Simulation summary

TiO₂ in the rutile structure with Zr occupying 1 of the Ti sites in 16 formula units, stress-free, space group Fmmm, the ideal rutile cell's axes a ≤ b | DFT-LDA (remark: the same calculation in PBEsol on the r2SCAN+rVV10 structure missed its lab check) | electronic contribution to the permittivity along a: 7.26 | relative permittivity at optical frequencies for E ∥ b: 7.26 | cc component of the high-frequency dielectric tensor ε_∞: 8.60
rutile-phase TiO₂, (111) film at +3% biaxial strain, space group Cc, the ideal rutile cell's axes a ≤ b | GGA-PBEsol (remark: the same calculation in PBEsol on the r2SCAN+rVV10 structure missed its lab check) | electronic contribution to the permittivity along a: 6.66 | relative permittivity at optical frequencies for E ∥ b: 6.66 | cc component of the high-frequency dielectric tensor ε_∞: 8.41